Calculated properties

HSE06@PBE gives N substituting for O (NO) (site 5 of 5) in SiO2 (space group No. 5) (x_N = 4.17%) a computed widest gap in the density of states around E_F of 3.742 eV, a computed highest occupied to lowest unoccupied eigenvalue gap of 2.723 eV, a total spin moment per cell of 1 μB and a maximum atom-resolved spin moment of 0.283 μB. When undoped SiO2 (phase not stated) is measured, the band gap is 8.8 eV.
PBE0@PBE predicts that a sheet of Mo2S3Se (space group C2/m) (2 layers) has an E_vac − E_VBM of 6.22 eV.
PBE gives the CdHgTe2 (11-20) surface (space group No. 156) (6.9 Å thick film) a conduction band minimum below the vacuum level of 3.71 eV.
PBE predicts that the Au2PbP2 (110) surface (space group No. 63) (6.4 Å thick film) has a density of states within about 0.2 eV of the Fermi energy of 0.376 states/eV per atom.
r2SCAN predicts that AlIn3Sb4 (space group P-43m) has an average volume per atom of 33.7 Å³/atom.
RPBE gives a neutral vacant Y site (VY) in Be2YNbSi2 (space group No. 164) (24-site supercell) a density of states within about 0.4 eV of the Fermi energy of 0.327 states/eV per atom.
PBE+D3(BJ) gives the CO2 (0001) surface (space group No. 152) (7.7 Å thick film) (remark: doubtful: it includes the strain energy of another functional's geometry) a surface formation energy of -0.90 J m-2.
PBEsol predicts that Si3H (space group No. 164) (remark: doubtful: it includes the strain energy of another functional's geometry) has a heat of formation of 0.04 eV per atom.